Computed values

| Formula | Space group | System | Theory | Remark | Result |
|---|---|---|---|---|---|
| Al3Ti | No. 139 | interstitial N diffusion, at the energy maximum along the (001) in-plane migration path, 3 Al and 1 Ti around N | r2SCAN | - | nearest N–Al separation 1.86 Å; nearest N–Ti separation 1.87 Å; separation of the nitrogen atom from the closest ideal N-neighboring aluminum lattice site 1.64 Å; nitrogen hopping distance 1.00 Å |
| 4H-SiC | - | O-on-C substitution (O_C), 4H phase, 1×10²⁰ cm⁻³ defects on C h sites, charge state +2, without free-carrier scattering, orientationally averaged | PBEsol (partly with r2SCAN force constants) + T-matrix and Boltzmann transport | the same calculation in r2SCAN missed its lab check on dopants that give free carriers | LTC at room temperature with the defect modelled solely by its mass difference ΔM 421 W/(m·K) |
| fully passivated Si(100)-2×1 with one NH2 on each dimer atom along one side of the row and one H on each along the other | - | band of the symmetric N-H stretch of NH2 bonded to Si (the lower in wavenumber of 2 such; one mode per cell) at the reacting site after the step N-H* + MoO2Cl2 → N-MoO2Cl* + HCl, slab model with a cell area of 1.2 nm² | rev-vdW-DF2 | the product may have lower forms | average bond length for the stretching mode 1.026 Å |
| cyclo[CH(SiI)CHCHCHCH]* ⟶ cyclo[CH(Si)CHCHCHCH]* + I* on Mo3Si(110) with Si termination | - | - | harmonic transition-state theory on r2SCAN+rVV10//rev-vdW-DF2 | the same calculation in rev-vdW-DF2 missed its lab check on barriers | log10 k_fwd (s⁻¹) at 200 °C 9.8; log10 k_fwd (s⁻¹) at 300 °C 10.7; log10 k_fwd (s⁻¹) at 400 °C 11.4; log10 of the reverse reaction rate per site in s⁻¹ at unit coverages and 300 °C 9.8 |
| AlNi | No. 221 | tungsten impurity atoms dissolved, rich conditions defined by equilibrium with the elemental solids or by vacancy formation energies falling to zero, other intermetallic or compound phases disregarded | RPBE on r2SCAN geometries | the same calculation in r2SCAN missed its lab check | equilibrium activation energy Q for diffusion via Al vacancies in the Ni-rich limit, measured from its lowest-energy site 2.94 eV; equilibrium activation energy for diffusion by the Al vacancy mechanism, relative to its most stable site (Al-rich limit) 4.56 eV |
| gas-phase dissociative electron attachment e⁻ + BCl(OtBu) → B(OtBu) + Cl⁻ | - | - | B2GP-PLYP-D3(BJ)//ωB97X-D3(BJ) | not checked against measurements | thermodynamic threshold (T = 0 K) -0.38 eV |
| gaseous Zn(nBu) | - | name: butylzinc | ωB97M-V//ωB97X-D3(BJ) | not checked against measurements | vertical ionization potential 6.92 eV; adiabatic ionization energy 6.75 eV; vertical electron affinity 0.70 eV; adiabatic electron affinity 0.80 eV; vertical detachment energy of the anion 0.88 eV |
| NH2/NH-terminated amorphous Si3N4 (4.3 NH2/nm², 4.3 NH/nm²) | - | tetrakis(dimethylamido)hafnium adsorbed on a full inhibitor layer of trichloro(propyl)silane (bound by Si(nPr)Cl3 + H* → SiC3H7Cl2* + HCl; 2.6 per nm²), 1.16 nm² periodic slab model | transition-state theory on optB88-vdW//r2SCAN+rVV10 | not checked against measurements; one patch of a glass that a learned potential made; the slab has a lower form; with estimated vibrations | Arrhenius activation energy for molecular desorption (250 °C) 0.97 eV; log10 of the first-order rate constant for molecular desorption in s⁻¹ at 150 °C 7.5; log10 of the first-order rate constant for molecular desorption in s⁻¹ at 250 °C 9.7; log10 of the first-order rate constant for molecular desorption in s⁻¹ at 350 °C 11.2 |
| the aqueous cleavage of the Ga-P bond of Ga(OH)2(H2O)-PH2 (a cluster model of GaP) by OH⁻ | - | no further explicit waters, etchant at 1 mol/L, hydrolysis | ωB97M-V/SMD//B3LYP-D4 | this method missed its lab check; the change with temperature is unreliable; the metal has fewer neighbors than in many solids, so may react far more easily than its film; the metal may hold too few waters; with so few waters the separated reactants lie too high, so the etchant seems too reactive; ωB97M-V's barriers on metals are below measured ones | activation free energy at 80 °C (largest rise from the reactants or any earlier minimum) 94.6 kJ mol⁻¹; per-bond log10 TST rate (rate in s⁻¹) for 1 M etchant at T = 80 °C -1.1 |
| uncovered Ru(0001) surface | - | reaction NMe2* → MeN=CH2* + H* (ligand's decomposition on a metal; following HNMe2 → NMe2* + H), 1.01 nm² simulation cell | RPBE//r2SCAN+rVV10 | - | ΔE‡ 0.45 eV; barrier for the reverse reaction 0.69 eV |
| ZrO2 | Pca21 | Mn on Zr's site | r2SCAN | this charge state isn't settled | Q_Bader(Mn), q = +3 2.13 e; Q_Bader(Mn), q = +1 2.01 e |
| low-density amorphous InGaZnO4 (5.53 g/cm³) | - | Ga atom (bonded to 4 O; 2.91 Å from the defect) at an O vacancy holding one H (charge -1; as H on metal; the missing O was bonded to 2 In and 1 Ga; nearest metals Ga at 2.0 Å, In at 2.6 Å, In at 2.9 Å, Ga at 2.9 Å and Zn at 3.3 Å) | LAK on r2SCAN geometries | such values missed their lab check; a learned potential made the glass; metals trap two of the electrons, and in HSE06 such forms are almost never as stable as charge +1 | C_Q(⁷¹Ga) 13.2 MHz |
| the reaction CH3CH2CH* → CH3CH2C* + H* on Si-terminated PtSi(011) (axes b < a < c) | - | - | rev-vdW-DF2 | - | breaking C-H bond distance at the TS 1.85 Å; imaginary frequency of the transition state (magnitude, rigid slab) 960 cm⁻¹; Bader charge on the adsorbate in the transition state (net) -1.22 e; ΔE_ZPE‡ for the forward reaction -0.16 eV |
| an isolated pair of neutral Li and Au atoms | - | lowest electronic state found, spin-unrestricted | scalar-relativistic ωB97M-V | unlike r2SCAN's | net number of unpaired electrons at 0.3 Å 0.00 |
| monoclinic P21/c HfO2 | - | lattice-matched to the polar phase's (111) plane under +1% biaxial strain, in its own preferred orientation by energy | r2SCAN+rVV10 | not checked against measurements | mean static dielectric constant at fixed strain 18.3; zero-frequency out-of-plane permittivity, strain-clamped, with long axis roughly 55° and twofold axis roughly 55° from the film normal and the normal in the obtuse monoclinic angle 19.7; average ion-clamped dielectric constant ε∞ 4.74; lowest principal clamped static permittivity ε^S 15.8; middle eigenvalue of the static dielectric tensor at fixed strain 19.0; maximum principal value of the clamped static dielectric tensor (constant strain) 20.2 |
| dissociative electron capture by gaseous WSF to give WS⁻ and atomic fluorine | - | - | r2SCAN-D4//ωB97X-D3(BJ) | not checked against measurements; includes a large, rough spin-orbit shift; a ground state's spin is unsure | thermodynamic threshold (T = 0 K) 4.75 eV |
| clean AlAs(110) | - | band of the bend of AsH bonded to three Al (the lower in wavenumber of 2 such; one mode per cell) at the reacting site after the step AsH2C(CH3)3(g) → AsHC(CH3)3* + H* (at two bonded surface atoms (bare Al and bare As)), slab model with a cell area of 1.4 nm² | r2SCAN+rVV10 | not checked against measurements; the product may have lower forms | infrared intensity I⊥ (per cell, field perpendicular to the surface plane) 0.0 km/mol |
| gas-phase dissociation GaMe(OH2)⁺ → GaMe⁺ + H2O | - | - | ωB97M-V//ωB97X-D3(BJ) | not checked against measurements | dissociation energy at 0 K 1.04 eV |
| orthorhombic (Pca2_1) Hf0.5Zr0.5O2(001) ferroelectric capacitor with W(110) electrodes at zero bias | - | 8 cation planes thick, ordered alloy, bcc W strained to fit the film, abrupt single-domain model, polarization counted from cubic fluorite, with 1 O removed for each outermost cation at its top interface, polarized away from the top interface | RPBE on r2SCAN+rVV10 geometries | not checked against measurements | Ez in the film (+z along the out-of-plane polarization) 2.1 MV/cm |
| Ir(PF3)_ads → Ir_ads + PF3_ads on iridium (111) | - | - | RPBE//rev-vdW-DF2 | - | Ea from the adsorbed reactant 0.82 eV |
| clean (0001) surface of cobalt | - | MoCl5 adsorbed on a full inhibitor layer of acetic acid (bound by AcOH → C2H3O2* + ½ H2; 6.8 per nm²), less one molecule per cell,, supercell area 1.47 nm², p_gas = 10 Pa | transition-state theory on r2SCAN+rVV10 | not checked against measurements; it binds more strongly between the inhibitors; the adsorbed precursor is ionized, so this holds only at about one per cell; with estimated vibrations | lg θeq for molecular adsorption at 400 °C, with no reactions considered -0.1 |
| gas-phase reaction CH3CHCCCH2 → CH2CCCH + CH3 | - | - | a collision-limit estimate on PBE0-D3(BJ) with Lindemann falloff | not checked against measurements | decadic logarithm of the maximum rate coefficient in s⁻¹ at 300 °C in 100 Pa of N2 -13.0 |
| gas-phase reaction Al(NCO)3 → Al(NCO)2 + NCO | - | - | ωB97M-V//PBE0-D3(BJ) | not checked against measurements | enthalpy of bond dissociation at 298 K 522.0 kJ mol⁻¹; ΔG (298 K, 1 bar) 471 kJ mol⁻¹; ΔG (500 K, 1 bar) 435 kJ mol⁻¹; ΔG (700 K, 1 bar) 399 kJ mol⁻¹ |
| the gas-phase dissociative electron attachment e⁻ + CF3CH2CH3 → CH3CHCF3⁻ + H | - | parent molecule: 1,1,1-trifluoropropane | PBE0-D3(BJ)//ωB97X-D3(BJ) | not checked against measurements | thermodynamic threshold (T = 0 K) 3.11 eV |
| wurtzite ZnO | No. 186 | vacancy–Li complex (V_Zn–Li_Zn), charge -2, spin 1/2, about C1 symmetry, nucleus: Zn with 4 O at 1.94 to 1.99 Å, 3.48 Å from the atom with the most spin | r2SCAN on HSE06 geometries | - | ⁶⁷Zn quadrupolar coupling constant CQ -6.89 MHz; integrated spin magnetization in the atom's Voronoi volume -0.001 electrons |
| amorphous SiO2 with 4.1 OH per nm² | - | reaction Ru(tmm)(CO)3 → Ru(tmm)(CO)2* + CO (Ru(tmm)(CO)3 = tricarbonyl(trimethylenemethane)ruthenium) at a full inhibitor layer of trimethoxy(phenyl)silane (bound by SiPh(OMe)3 + H* → SiC8H11O2* + CH4O; 2.1 per nm²), 1.45 nm² cell, gas at 10 Pa | transition-state theory on optB88-vdW//r2SCAN+rVV10 | not checked against measurements; one patch of a glass that a learned potential made; the slab has a lower form; with estimated vibrations | base-10 logarithm of the per-site net rate in s⁻¹ at 150 °C, assuming no competing reactions -21.1; base-10 logarithm of the per-site net rate in s⁻¹ at 250 °C, assuming no competing reactions -17.4; base-10 logarithm of the per-site net rate in s⁻¹ at 350 °C, assuming no competing reactions -14.9 |
| zinc blende AlP | - | Si-on-Al substitution (Si_Al) | HSE06 + a hydrogenic model with r2SCAN's band mass | not converged with the cell's size; this method missed its lab check | trap level Et − Ev (+/0) 2.23 eV; donor ionization energy (+/0) 0.05 eV |
| pre-reaction complex of the gas-phase protolysis IrCl(CO)3 + HCOOH → Ir(HCOO)(CO)3 + HCl | - | S = 0 | ωB97X-D3(BJ) | - | scissile Ir–Cl bond distance 2.35 Å; Mayer bond order of the Ir–Cl bond broken in the reaction 0.66; scissile H–O bond distance 0.99 Å; Mayer bond order of the H–O bond broken in the reaction 0.90; iridium–oxygen distance for the bond that the reaction forms 3.38 Å; Ir–O Mayer BO (bond made in the reaction) 0.03 |
| D022 TaAl3 | No. 139 | TiAl3 prototype, Pearson symbol tI8 | r2SCAN | not checked against measurements | areal ballistic conductance for transport normal to the (001) plane 0.134 ×10¹⁵ S/m²; areal ballistic conductance for transport normal to the (100) plane 0.118 ×10¹⁵ S/m²; areal ballistic conductance for transport normal to the (110) plane 0.115 ×10¹⁵ S/m²; areal ballistic conductance for transport normal to the (101) plane 0.126 ×10¹⁵ S/m²; areal ballistic conductance for transport normal to the (111) plane 0.120 ×10¹⁵ S/m²; ballistic conductance per area, mean over all planes 0.128 ×10¹⁵ S/m² |
| CH3NCH(a) → CH2NCH(a) + H(a) on the Si-terminated (111) face of NiSi2 | - | - | rev-vdW-DF2 | this method missed its lab check | Ea from the adsorbed reactant 1.07 eV |
| gaseous BCl2(py) | - | name: dichloro(pyridine)boron | ωB97M-V//ωB97X-D3(BJ) | not checked against measurements | adiabatic electron affinity 0.82 eV |
| cubic diamond (carbon) | - | manganese substitutional, in its lowest form at each charge | r2SCAN | - | Ω_rel at q = 0 8.9 Å3; biaxial strain coefficient of the defect formation energy ((001) plane, tensile positive), lowest value over all orientations, charge state 0 -469 meV/%; (dE_f/dε_∥)_max over orientations, (001) biaxial strain, tension positive, q = 0 -405 meV/%; rate of change of the formation energy with uniaxial-stress tensile strain along [110], q = 0, lowest value over orientations -232 meV/%; dE_f/dε for uniaxial stress ∥ [110] (ε > 0 in tension, q = 0, max. over orientations) -200 meV/% |